wurtzite GaN (P63mc), Be on Ga's site next to Mn on Ga's site, charge +1, spin 1, about Cs symmetry, nucleus: Ga with 4 N at 1.93 to 2.03 Å, 3.22 Å from the atom with the most spin, mean of 2 alike / HSE06 / ⁶⁹Ga quadrupolar coupling constant C_Q: 22.9 MHz / η_Q: 0.16 / integrated spin magnetization in the atom's Voronoi volume: 0.007 electrons / atomic s spin population ρ_s (PAW sphere): 0.003 electrons / l = 1 component of the spin population in the atom's PAW sphere: 0.005 electrons